Computed values

With r2SCAN, we obtain for monoclinic aluminum niobate a net magnetic moment of 0.00 μB per atom.
With r2SCAN, we obtain for intermetallic CaY<sub>4</sub>PtAu<sub>9</sub> (#107) a net magnetic moment of 0.00 μB per atom.
With Boltzmann equation in r2SCAN, we obtain for In<sub>14</sub>O<sub>15</sub> (indium oxide) (#8) (temperature: 300) a mean width of the phonons, as a share of their frequency, at 300 K by the Boltzmann equation in r2SCAN of 8.51 %.
With r2SCAN, we obtain for Ti<sub>4</sub>VC<sub>4</sub> (titanium vanadium carbide) (#87) a net magnetic moment of 0.00 μB per atom.
With a learned potential, quasi-harmonic to first order, on a structure that the potential relaxed and DFT didn't, we obtain for TiNi<sub>4</sub>H (titanium nickel hydride) (#65) a mean linear thermal expansion at 300 K by a learned potential of 12.1 10⁻⁶/K, a mean linear thermal expansion from 300 to 1000 K by a learned potential of 13.9 10⁻⁶/K, a mean Grüneisen parameter at 300 K by a learned potential of 1.95, a thermal pressure coefficient at 300 K by a learned potential of 6.84 MPa/K, a thermal expansion along a at 300 K by a learned potential of 10.0 10⁻⁶/K and a thermal expansion along b at 300 K by a learned potential of 16.2 10⁻⁶/K.
With r2SCAN, we obtain for AlGa<sub>2</sub>GeOsTc (#5) a net magnetic moment of 0.00 μB per atom.
Calculations on Cl<sub>11</sub>PW<sub>4</sub> (#12) with r2SCAN+U+rVV10 yield a formation energy of -0.92 eV per atom.
With r2SCAN, we obtain for a (001) slab of AlNOZn (#92) an ionization potential of 5.10 eV.
Calculations on Mo<sub>6</sub>OsGe (molybdenum osmium germanide) (#200) with r2SCAN with the coupling to phonons yield a Sommerfeld coefficient γ in r2SCAN of 36.75 mJ/(mol K²).
With r2SCAN+U, we obtain for BaV4O11 (Cmc21) a volume of 15.0 Å³ per atom.
With r2SCAN, we obtain for YZn10Al2 (Fmmm) a density of 6.57 g/cm³, an energy above competing phases of 22 meV/atom, a cohesive energy of 2.19 eV/atom and a states at Fermi level of 0.22 per eV per atom.
Calculations on B<sub>4</sub>N<sub>4</sub>Tl (#10) with r2SCAN+rVV10 yield a formation energy of -1.18 eV per atom.
With strained cells' levels (r2SCAN, without spin-orbit coupling), we obtain for AlCdSbSe (#160) (temperature: 600, bands: hse06, carriers: holes, doping: 19) a holes' deformation potential of 3.1 eV.
With HSE06, we obtain for Ca<sub>2</sub>CdSb<sub>2</sub> (calcium cadmium antimonide) (#36) a calculated band gap of 0.75 eV.
With HSEsol, we obtain for GeRuS<sub>4</sub>Sn<sub>2</sub> (#1) a calculated band gap of 1.96 eV.
Calculations on Bi<sub>5</sub>Ge<sub>3</sub>O<sub>30</sub>Pd<sub>2</sub>Sb<sub>5</sub> (#149) (gap: HSE06, wavelength: 193, period: 100, width: 30, height: 200) with r2SCAN+rVV10 with the gap of HSE06, with independent particles yield a film's refractive index n at 193 nm of 2.24 and a film's extinction coefficient k at 193 nm of 1.19.